Simulation summary

| Crystal | Space group | Method | Result |
|---|---|---|---|
| Co2Pd2Pt | Immm | r2SCAN meta-GGA | bare Drude plasma energy 5.77 eV; smallest principal Drude plasma energy ħω_p 5.03 eV; localised surface plasmon Q factor (−ε_1/ε_2) for 633 nm light 0.51; absorptance averaged over the solar spectrum in the opaque limit 31 %; luminous transmittance T_lum for a 10 nm thin film 19 %; hyperbolic window width 0.00 eV |
| VNi12Sn3 | P4/mmm | r2SCAN meta-GGA | ε_1 at 633 nm -11; imaginary dielectric function ε_2(633 nm) 26 |
| MnPdCuAu | I-4m2 | r2SCAN meta-GGA | PDOS(E_F) of manganese 3d orbitals per eV per atom of Mn 0.16; PDOS(E_F) of palladium 4d orbitals per eV per atom of Pd 0.10; PDOS(E_F) of copper 3d orbitals per eV per atom of Cu 0.070; PDOS(E_F) of gold 5d orbitals per eV per atom of Au 0.040 |
| LaCoPO | P4/nmm | r2SCAN meta-GGA | average Bader charge of La 1.99 e; average Bader charge of Co 0.14 e; average Bader charge of P -0.80 e; average Bader charge of O -1.34 e |
| C11H19NO4 | P1 | r2SCAN+rVV10 | C24 2.1 GPa; C25 0.3 GPa; C26 8.8 GPa; C34 -0.9 GPa; C35 -1.6 GPa; C36 2.3 GPa |
| Sc6Ge2Te3S | C2/m | r2SCAN meta-GGA | DOS at E_F 0.38 per eV per atom |
| La8Co3Au2 | C2/m | r2SCAN meta-GGA | 5d-projected electron count per Au site in the occupied bands 9.5; DOS-weighted average of E − E_F over occupied Au 5d states -5.09 eV |
| InMo6Te6 | C2/m | r2SCAN+rVV10 | 5s-projected electron count per In site in the occupied bands 1.8; DOS-weighted average of E − E_F over occupied In 5s states -3.77 eV; 5p-projected electron count per In site in the occupied bands 1.3; 4d-projected electron count per Mo site in the occupied bands 5.2; DOS-weighted average of E − E_F over occupied Mo 4d states -2.44 eV; 5s-projected electron count per Te site in the occupied bands 1.8 |
| NaAc2TaS6 | R-3 | r2SCAN+rVV10 | effective mass of holes in the a–b plane 0.81 m0; hole effective mass along the c axis 0.33 m0 |
| Ga4SnO8 | C2/m | r2SCAN meta-GGA | C44 55.3 GPa; C55 62.9 GPa; C66 98.6 GPa; C15 -22.1 GPa; C25 -19.5 GPa; C35 -15.3 GPa |
| Sr3EuCl8 | I4/mmm | r2SCAN+rVV10 | net magnetization 0.58 Bohr magnetons per atom |
| AgZnAsS3 | Cc | r2SCAN meta-GGA | C44 19.2 GPa; C55 18.5 GPa; C66 29.5 GPa; C15 2.6 GPa; C25 -7.1 GPa; C35 -8.4 GPa |